Calculated properties

According to HSE06, NaCuThTe3 in Cmcm has a calculated direct gap E$_g$^dir of 1.56 eV, a calculated band gap in the presence of spin-orbit coupling of 1.35 eV and a calculated E$_g$^dir (with SOC) of 1.42 eV.